Computed values

At the HSE06-D3(BJ)//r2SCAN+rVV10 level, the etch step (*Si)2(*SiH)SiH + CF2(g) → (*Si)(*SiH)SiH-CF2-*Si (CF2 inserting into the Si-Si back bond) on Si(100)-(2×1) surface with every surface dimer terminated by one H per atom (A = 1.18 nm² per surface cell) (remark: not checked against measurements) shows an E_ads before reaction (negative = bound) of -0.18 eV and an E(product) − E(separated reactants) of -1.68 eV.